Task: estimate the RPBE result for the complex formed by a tantalum vacancy and a zirconium substitutional on tantalum in θ-TaN in #187 (in the lowest form on its migration path) (remark: not checked against measurements).
Answer: local magnetic moment on the solute atom 0.0 μB and ΔM_tot (defective minus pristine cell) 0.0 μB